compound	symmetry	functional	ρ [g/cm3]	ΔE vs. competing phases [meV per atom]	E_coh [eV per atom]	total DOS at the Fermi energy [per eV per atom]
Ti3TaO3N	P4mm	DFT-r2SCAN	6.86	321	6.57	0.52